Calculations on a neutral O vacancy in SrRuO3 (space group Pnma) with DFT (r2SCAN) yield a change in total supercell magnetisation on introducing a vacancy of 0.00 μB.
With DFT (r2SCAN), we obtain for a neutral vacancy on the Ag sublattice in Ag1 K2 P1 (space group Cmcm) a change in total supercell magnetisation on introducing a vacancy of 1 μB.
Calculations on a neutral vacancy on the O sublattice in silver ditungstate (space group P-1) with hybrid DFT (HSE06) yield a change in total supercell magnetisation on introducing a vacancy of 0.00 μB.
With r2SCAN+U, we obtain for a neutral vacancy on the O sublattice in ordered PbHf<sub>0.2</sub>Ti<sub>0.8</sub>O<sub>3</sub> (space group Cm) a change in total supercell magnetisation on introducing a vacancy of 0.00 μB.
Calculations on a neutral vacancy on the Cd sublattice in Cd2 S3 Zn1 (space group Cc) with r2SCAN+rVV10 yield a change in total supercell magnetisation on introducing a vacancy of 0.00 μB.
Calculations on a neutral vacancy on the Cu sublattice in Au1 Cu1 S1 (space group Cmcm) with DFT (r2SCAN) yield a change in total supercell magnetisation on introducing a vacancy of 0.00 μB.
Calculations on a neutral vacancy on the Si sublattice in chromium(II) orthosilicate (space group Fddd) with DFT (r2SCAN) yield a change in total supercell magnetisation on introducing a vacancy of 0.00 μB.
With DFT (r2SCAN), we obtain for a neutral Cd vacancy in ilmenite CdSnO3 (space group R-3) a change in total supercell magnetisation on introducing a vacancy of 0.00 μB.
Calculations on a neutral vacancy on the O sublattice in paramontroseite vanadium dioxide with DFT (r2SCAN) yield a change in total supercell magnetisation on introducing a vacancy of 2 μB.
With r2SCAN+rVV10, we obtain for a neutral vacancy on the Ga sublattice in chalcopyrite silver gallium telluride a change in total supercell magnetisation on introducing a vacancy of 0.00 μB.
Calculations on a neutral vacancy on the Ni sublattice in Mg3 Ni1 O4 (space group Pm-3m) with r2SCAN+U yield a change in total supercell magnetisation on introducing a vacancy of 0.00 μB.
With DFT (r2SCAN), we obtain for a neutral vacancy on the S sublattice in Ge1 S5 Sc6 (space group C2/m) a change in total supercell magnetisation on introducing a vacancy of 0.00 μB.
Calculations on a neutral vacancy on the Mg sublattice in Ba1 Mg2 Sb2 (space group P-3m1) with r2SCAN+rVV10 yield a change in total supercell magnetisation on introducing a vacancy of 1.21 μB.
With DFT (r2SCAN), we obtain for a neutral vacancy on the O sublattice in Gd2 O5 Ti1 (space group Pnma) a change in total supercell magnetisation on introducing a vacancy of 0.00 μB.
With DFT (r2SCAN), we obtain for a neutral vacancy on the Cu sublattice in As1 Cu3 S1 Se3 (space group Cm) a change in total supercell magnetisation on introducing a vacancy of 0.00 μB.
Calculations on a neutral vacancy on the Sr sublattice in ordered Sr<sub>0.75</sub>Ca<sub>0.25</sub>Ag (space group Pm) with DFT (r2SCAN) yield a change in total supercell magnetisation on introducing a vacancy of 0.00 μB.
Calculations on a neutral vacancy on the Pd sublattice in La1 Pd1 (space group Cmcm) with DFT (r2SCAN) yield a change in total supercell magnetisation on introducing a vacancy of 0.00 μB.
With DFT (r2SCAN), we obtain for a neutral vacancy on the C sublattice in C6 Ta5 Ti1 (space group C2/m) a change in total supercell magnetisation on introducing a vacancy of 0.00 μB.
Calculations on a neutral vacancy on the Sn sublattice in Rh2 Sn2 Ti1 (space group Pmmn) with DFT (r2SCAN) yield a change in total supercell magnetisation on introducing a vacancy of -0.37 μB.
With DFT (r2SCAN), we obtain for a neutral vacancy on the O sublattice in KSbO3-type Bi<sub>3</sub>Ru<sub>3</sub>O<sub>11</sub> a change in total supercell magnetisation on introducing a vacancy of -1.72 μB.
Calculations on a neutral O vacancy in TeS4O14 (space group P21/c) with r2SCAN+rVV10 yield a change in total supercell magnetisation on introducing a vacancy of 0.00 μB.
Calculations on a neutral vacancy on the Mn sublattice in Mn1 O4 Sn1 Zn1 (space group P4<sub>1</sub>22) with r2SCAN+U yield a change in total supercell magnetisation on introducing a vacancy of 3 μB.
Calculations on a neutral vacancy on the Zn sublattice in lithium zinc iodide (space group Pnma) with r2SCAN+rVV10 yield a change in total supercell magnetisation on introducing a vacancy of 0.00 μB.
With DFT (r2SCAN), we obtain for a neutral La vacancy in LaMg2Ag4 (space group I4/mmm) a change in total supercell magnetisation on introducing a vacancy of 0.00 μB.